| Compound | Space group | Method | Volume [Å³/atom] |
|---|---|---|---|
| cubic Si₃P₄ | I4̄3d, cubic | PET-OMat-S (machine-learned potential) | 18.8 |